Simulation summary

| Crystal | Space group | Case | Functional | Remark | net spin moment [μB per atom] |
|---|---|---|---|---|---|
| CoCuAl | F-43m | (110) surface, 3.9 Å film | DFT (r2SCAN) | - | 0.5 |
| Mn2Al5(100) | P4/mbm | film thickness 8.8 Å | DFT-PBE | - | 0.7 |
| CoCu(11-20) | P-6m2 | film thickness 7.5 Å | DFT-PBE | - | 0.8 |
| IrNi3 | R-3m | - | optB88-vdW | - | 0.6 |
| FeNiB(110) | Fmmm | film thickness 5.3 Å | DFT (r2SCAN) | - | 0.9 |
| CrOCl | - | isolated sheet | DFT (r2SCAN) | - | 1.0 |
| Ag2CoSn | F-43m | (110) surface, 6.7 Å film | DFT-PBEsol | - | 0.3 |
| Tl2VCS | P-6m2 | (11-20) surface, 3.5 Å film | HSEsol | - | 0.2 |
| FePtNi2 | P-6m2 | (11-20) surface, 7.9 Å film | DFT-PBE | - | 1.1 |
| TiVO4(100) | I-4m2 | film thickness 7.5 Å | HSE03 | - | 0.2 |
| FeNiB2 | Amm2 | (010) surface, 8.7 Å film | DFT-PBE | - | 0.3 |
| CaMnO3 | Pnma | (100) surface, 5.3 Å film | DFT-PBEsol | not the ground state | 0.6 |
| Nb2WVO8(010) | Cmm2 | film thickness 3.4 Å | DFT (r2SCAN) | not the ground state | 0.2 |
| VO2 | - | (100)-cut slab, thickness t ≈ 11 Å | WC | - | 0.3 |
| NiAs2O6(11-20) | P-31m | film thickness 4.9 Å | DFT-PBE | - | 0.2 |
| MnSbSe2I | C2/m | - | DFT (LDA) | - | 1.0 |
| TbTe | Fm-3m | - | DFT-PBEsol | - | 2.8 |
| MoFe2B4(001) | Immm | film thickness 6.3 Å | DFT (r2SCAN) | - | 0.6 |
| L10 NiFe(110) | P4/mmm | film thickness 7.1 Å | DFT-PBEsol | - | 1.7 |
| CrO2 | - | (100)-cut slab, about 9 Å thick, with selenium in place of the outermost oxygen | DFT-PBEsol | - | 0.7 |
| CoPd(001) | C2/m | film thickness 13.1 Å | DFT-PBEsol | - | 1.1 |
| MnCoNi2(110) | Pmmm | film thickness 5.9 Å | DFT (LDA) | not the ground state; doubtful | 1.5 |
| PdNi | R-3m | (11-20) surface, 6.6 Å film | DFT-PBEsol | - | 0.6 |
| CrBr2 | C2/m | isolated sheet, 4 layers thick | r²SCAN+rVV10 | not the ground state | 1.3 |